Simulation summary

Formula & Symmetry & Case & Theory & Result \\
\hline
HfNiSi$_{2}$ & P4/mmm & - & PBEsol & ρ$_{calc}$ 8.721 g/cm³; average distance from each atom to its closest neighbor 2.683 Å; a 3.883 Å; c-axis length 3.704 Å; average nearest-neighbor distance at the 12-coordinate Hf site 2.704 Å \\
HfSe$_{2}$ (hafnium(IV) selenide) & - & freestanding sheet, uniaxial strain ε$_{yy}$ = +2.4%, y in-plane and ⊥ shortest lattice vector & HSE06@PBE & electron affinity χ 4.6 eV \\
Li$_{2}$TaNbO$_{6}$ & Amm2 & under biaxial strain of +4.5% in the (100) plane & PET-OMAD-S (machine-learned potential) & mean atomic volume 15 Å^3/atom \\
SiGeO$_{4}$ & Cmmm & -2.25% (001) biaxial strain, out-of-plane dimension fixed & PBEsol & average distance from each atom to its closest neighbor 1.780 Å; d$_{min}$(O–first shell) 1.751 Å; maximum distance from O to its first-shell neighbors 1.871 Å \\
Ge$_{2}$BiSb$_{3}$Te$_{8}$ & Cm & - & rev-vdW-DF2 & mean atomic volume 31 Å^3/atom \\
litharge-type stannous oxide & - & under biaxial strain of +2% in the (001) plane & rVV10 & ε$_{zz}$ (z normal to the (001) plane) -1.920 % \\
Y$_{3}$Co$_{9}$Ni$_{4}$B$_{2}$ & P6/mmm & - & PBE & highest spin moment of any atom 1.510 Bohr magnetons \\
Al$_{8}$SeS$_{7}$ & P3m1 & at 0.5 GPa & optB86b-vdW & calculated E$_{g}$^dir 2.372 eV \\